| formula | case | functional | remark | result |
|---|---|---|---|---|
| sphalerite-structure Ga0.75Sc0.25N:B (12.5 at.% of cations) | stress-free, one quasi-random Ga30Sc12B6N48 cell | r2SCAN+rVV10 | not checked against measurements | total energy relative to the wurtzite structure 42.4 meV per formula unit |
| BuSH adsorbed on Mo(110), with half a layer of O in threefold hollows (2×1) | coverage 0.89 per nm², intact | r2SCAN+rVV10 | at best metastable, as a reacted form is lower in r2SCAN+rVV10 | total Bader charge summed over the adsorbate atoms, net of nuclear charge 0.12 e; work function change upon adsorption -1.06 eV |